Computed values

[PBEsol + Boltzmann transport with a constant mean free path] Y2Ni2In (space group Cmmm), r2SCAN structure, axes c < a < b (remark: the same calculation in r2SCAN missed its lab check; so anisotropic that a polycrystal's value can lie far from the mean): Hall carrier concentration nH at 295 K (from the magnitude of the mean RH) = 10.4 ×10²² cm⁻³, Hall mobility per nanometre of carrier mean free path (T = 295 K) = 0.420 cm²/Vs